Calculated properties

According to r²SCAN+rVV10 on rescaled r²SCAN geometries, B trapped at a vacancy of Ru in RuAl (Pm-3m) (B next to 7 Ru and 1 Al, one Al atom moved from its own site to a site of Ru, including the vacancy's formation, B taken from B2H6 with release of H2, removed Ru referred to the pure element) (remark: not checked against measurements) has a solution energy E_sol excluding zero-point energy of 1.86 eV and a zero-point-corrected dissolution energy (zero-point term from r²SCAN) of 1.47 eV. At the rev-vdW-DF2 on r²SCAN+rVV10 geometries level, one CO molecule in normal-density amorphous SiO2 generated by bond switching (lowest-energy solute site in one amorphous cell, centred 2.78 Å from the nearest atom of the solute-free host, minimum solute–host separation r(C–O) = 2.89 Å) (remark: not checked against measurements; the glass is a bond-switching model) shows a binding energy of the dissolved species in the host (free gas as zero, negative if bound) of -0.23 eV. According to r²SCAN on r²SCAN+rVV10 geometries, one HCl molecule in threefold-coordinated (sp²) amorphous BN (lowest-energy solute site in one amorphous cell, centred 3.07 Å from the nearest atom of the solute-free host, minimum solute–host separation r(H–N) = 1.77 Å) (remark: not checked against measurements; the glass is a bond-switching model; for the intact gas, which may also react with the glass) has a binding energy of the dissolved species in the host (free gas as zero, negative if bound) of -0.27 eV. At the HSE06 on r²SCAN geometries level, Y dissolved interstitially in a-SiCN:H with 39% H (charge state 0, averaged over the lowest-energy site in each cell) (remark: not checked against measurements; the glass is a bond-switching model; the glass settled further in some cells) shows a solution energy relative to an isolated Y atom of -3.79 eV. According to PBE0-D3(BJ) on r²SCAN+rVV10 geometries, one Xe atom in a-SiC:H with 42 at.% H (modeled as Si40C44H60) (lowest-energy solute site in one amorphous cell, centred 2.2 Å from the nearest atom of the solute-free host, minimum solute–host separation r(Xe–H) = 2.53 Å) (remark: not checked against measurements; the glass is a bond-switching model) has a binding energy of the dissolved species in the host (free gas as zero, negative if bound) of 0.41 eV. At the DFT (r2SCAN) level, Co_Hf in hafnium(III) nitride (Fm-3m, cubic) (rich limits from the elemental reference phases or the onset of spontaneous vacancy formation, neglecting secondary compound phases) (remark: not checked against measurements) shows a heat of solution of bulk cobalt at the Hf-rich limit of 2.29 eV and a heat of solution of bulk cobalt at the N-rich limit of 1.40 eV. At the RPBE on r²SCAN geometries level, a single interstitial Pt atom in a-TaN (relaxed from the largest voids, site-averaged) (remark: not checked against measurements; a learned potential made the glass) shows an E_sol (ref. bulk Pt) of 0.65 eV. At the DFT (r2SCAN) level, Hf_Al in scandium trialuminide (Pm-3m, cubic) (remark: not checked against measurements) shows a defect formation energy of dissolved Hf, chemical potentials fixed by bulk Hf and bulk Al of 1.24 eV. According to optB86b-vdW on r²SCAN geometries, Al_N in vanadium(III) nitride (P-6m2, hexagonal) (remark: not checked against measurements; a structure wasn't relaxed in its final electronic state) has a defect formation energy of dissolved Al, chemical potentials set by bulk Al and N2 of 9.43 eV. At the optB86b-vdW on r²SCAN geometries level, Al_N in ditungsten nitride (I41/amd, tetragonal) (remark: not checked against measurements; the host's order may not be its lowest) shows a defect formation energy of dissolved Al, chemical potentials set by bulk Al and N2 of 6.19 eV. According to RPBE on r²SCAN geometries, Si_i in tantalum(IV) carbide (Fm-3m, cubic) (remark: not checked against measurements) has a dissolution energy of Si, referenced to bulk Si of 7.25 eV. At the PBEsol on r²SCAN geometries level, a single interstitial Ir atom in a-Al2O3 (charge state 0, averaged over the lowest-energy site in each cell) (remark: not checked against measurements; a learned potential made the glass) shows an E_sol (ref. bulk Ir) of 4.59 eV and a solution energy relative to an isolated Ir atom of -3.78 eV. At the optB86b-vdW on r²SCAN geometries level, Al_C in molybdenum hemicarbide (Pbcn, orthorhombic) (remark: not checked against measurements) shows an Al impurity formation energy, referenced to bulk Al and diamond of 4.89 eV. At the RPBE on rescaled r²SCAN geometries level, B trapped at a vacancy of Al in CoAl (Pm-3m) (B next to 8 Co and 6 Al, including the vacancy's formation, B taken from α-rhombohedral B, removed Al referred to the pure element) (remark: not checked against measurements; run without spin, though r2SCAN would give the crystal moments) shows a solution energy E_sol excluding zero-point energy of 2.04 eV. At the DD-PBE0 on r²SCAN geometries level, a single interstitial Ru atom in a-Ta2O5 (q = +4, E_F = E_g/2 above the VBM, average of the lowest-energy sites of all cells) (remark: not checked against measurements; a learned potential made the glass) shows a solution energy relative to an isolated Ru atom of -4.75 eV. According to RPBE on r²SCAN geometries, a single interstitial Mo atom in a-WN (relaxed from the largest voids, site-averaged) (remark: not checked against measurements; a learned potential made the glass) has an E_sol (ref. bulk Mo) of 0.19 eV. At the r²SCAN+rVV10 level, one Ar atom in amorphous Si4O5N2 (at one cell's lowest site, centred 2.66 Å from the nearest atom of the undisturbed glass, closest contact Ar to O 2.81 Å) (remark: not checked against measurements; a learned potential made the glass) shows a binding energy of the dissolved species in the host (free gas as zero, negative if bound) of -0.03 eV and a change in zero-point energy on dissolution of 0.02 eV. At the r²SCAN+rVV10 on r²SCAN geometries level, a-SiOₓ with x = 1.5 and one extra Sn atom (charge state 0, averaged over the lowest-energy site in each cell) (remark: not checked against measurements; the glass is a bond-switching model) shows an E_sol (ref. bulk Sn) of 2.24 eV and a solution energy relative to an isolated Sn atom of -1.15 eV. According to DFT (r2SCAN), He bound to the Ti vacancy in titanium disilicide (Fddd, orthorhombic) (He coordinated by 10 Si and 4 Ti, vacancy formation energy included, He referenced to He gas and removed Ti to elemental Ti) (remark: not checked against measurements) has a solution energy E_sol excluding zero-point energy of 5.40 eV and a solution energy E_sol including zero-point energy of 5.50 eV. At the PBEsol on rescaled r²SCAN geometries level, S_i in wolfram (Im-3m, cubic) (most favorable site, S 6-fold coordinated to W, μ_S referenced to H2S consumed and H2 formed) (remark: not checked against measurements) shows a solution energy E_sol excluding zero-point energy of 5.83 eV and a zero-point-corrected dissolution energy (zero-point term from r²SCAN) of 5.78 eV. According to DD-PBE0 on r²SCAN geometries, an extra Ba atom in organosilicate glass (SiCOH) with one methyl group to each Si (charge +1, Fermi level at mid-gap, mean over cells' lowest sites) (remark: not checked against measurements; the glass is a bond-switching model) has a solution energy relative to an isolated Ba atom of -2.19 eV. At the RPBE on rescaled r²SCAN geometries level, vacancy-trapped hydrogen in metallic silver (Fm-3m, cubic) (H coordination: 5 Ag, incl. E_f(vacancy), H source: H2 gas) (remark: not checked against measurements) shows a solution energy E_sol excluding zero-point energy of 1.32 eV and a zero-point-corrected dissolution energy (zero-point term from r²SCAN) of 1.28 eV. At the RPBE on r²SCAN geometries level, Sn_Ti in dititanium nitride (P42/mnm, tetragonal) (remark: not checked against measurements) shows a defect formation energy of dissolved Sn, chemical potentials fixed by bulk Sn and bulk Ti of 3.83 eV. According to PBEsol on rescaled r²SCAN geometries, F_i in zirconium(III) nitride (Fm-3m, cubic) (most favorable position, F surrounded by 4 Zr and 4 N atoms, with respect to F in gaseous F2) (remark: not checked against measurements) has a solution energy E_sol excluding zero-point energy of 0.27 eV and a zero-point-corrected dissolution energy (zero-point term from r²SCAN) of 0.34 eV.